Calculated properties

S₄ThY₂ (No. 123) by r2SCAN -> density 5.21 g/cm³, cohesive energy 5.94 eV/atom, states at Fermi level 0.284 per eV per atom
BaCu₂Sb₂ (No. 129) by r2SCAN -> density 7.14 g/cm³, energy above competing phases -9 meV/atom, cohesive energy 3.53 eV/atom, states at Fermi level 0.32 per eV per atom
Cs₂F₃Mn (No. 12) by r2SCAN+U -> density 3.51 g/cm³, energy above competing phases 168 meV/atom
BiFeO₃ (No. 54) by r2SCAN+rVV10 -> density 7.42 g/cm³, cohesive energy 4.73 eV/atom [experiment: BiFeO3 (R3c): density = 8.31 g/cm³ (polycrystal, pycnometer)]
Pb2AuBr3F2 (Cmcm) by r2SCAN+rVV10 -> density 7.70 g/cm³, energy above competing phases 37 meV/atom, cohesive energy 3.43 eV/atom
Hf₂O₁₀Zr₃ (No. 12) by r2SCAN -> density 8.03 g/cm³, cohesive energy 7.58 eV/atom
FeMn₃O₄ (No. 16) by r2SCAN+U -> density 4.56 g/cm³, energy above competing phases 34 meV/atom
LiBeAlF6 (P1) by r2SCAN -> density 2.82 g/cm³, energy above competing phases 93 meV/atom, cohesive energy 5.09 eV/atom
KN₂Ta (No. 122) by r2SCAN -> density 5.61 g/cm³, energy above competing phases 7 meV/atom, cohesive energy 5.71 eV/atom
InCl (P63/mmc) by PBE -> density 3.02 g/cm³, energy above competing phases 57 meV/atom, cohesive energy 2.68 eV/atom [experiment: InCl (P213): cohesive energy = 2.95 eV per atom; InCl (cubic, P213): density = 4.19 g/cm³ (298 K)]
Cr3(PO4)2 (C2) by r2SCAN+U+rVV10 -> density 3.94 g/cm³, energy above competing phases 97 meV/atom
Ru2B3 (P63/mmc) by r2SCAN -> density 8.34 g/cm³, energy above competing phases -27 meV/atom, cohesive energy 6.59 eV/atom, states at Fermi level 0.19 per eV per atom [experiment: density = 8.32 g/cm³ (hexagonal, theoretical density)]
Tb2WB6 (P6/mmm) by PBE -> density 9.70 g/cm³, energy above competing phases 90 meV/atom, states at Fermi level 0.15 per eV per atom
SiTeZr (No. 164) by r2SCAN+rVV10 -> density 5.88 g/cm³, cohesive energy 5.21 eV/atom, states at Fermi level 0.239 per eV per atom [experiment: SiTeZr (tetragonal, P4/nmm): density = 6.309 g/cm³ (X-ray density from lattice parameters)]
AlO₆TaTh (No. 8) by r2SCAN -> density 7.62 g/cm³, energy above competing phases 53 meV/atom, cohesive energy 7.32 eV/atom
SiTa₂ (No. 62) by PBE -> density 13.11 g/cm³, energy above competing phases 26 meV/atom, cohesive energy 7.48 eV/atom, states at Fermi level 0.35 per eV per atom [experiment: SiTa2 (tetragonal, I4/mcm): density = 13.54 g/cm³ (X-ray density)]
LiO2 (P21212), no spin by r2SCAN+rVV10 -> density 2.56 g/cm³, cohesive energy 3.45 eV/atom
O₆Sb₂U (No. 12) by r2SCAN+rVV10 -> density 7.27 g/cm³, energy above competing phases 7 meV/atom, cohesive energy 5.47 eV/atom
K4Ra2SnAs4 (P63) by r2SCAN+rVV10 -> density 4.34 g/cm³, cohesive energy 2.88 eV/atom
LiClO4·H2O (C2/c) by r2SCAN -> density 2.28 g/cm³, energy above competing phases 34 meV/atom, cohesive energy 3.21 eV/atom
SrPd2AuGa2 (Cmmm) by r2SCAN -> density 9.19 g/cm³, energy above competing phases 1 meV/atom, states at Fermi level 0.34 per eV per atom
GeO₆Pb₂Si (No. 148) by r2SCAN+rVV10 -> density 6.97 g/cm³, energy above competing phases 52 meV/atom, cohesive energy 5.21 eV/atom
GeMn₂O₆ (No. 136) by r2SCAN+U -> density 5.53 g/cm³
LiCoN (Pnma) by r2SCAN -> density 4.82 g/cm³, energy above competing phases 146 meV/atom, cohesive energy 3.82 eV/atom, states at Fermi level 0.03 per eV per atom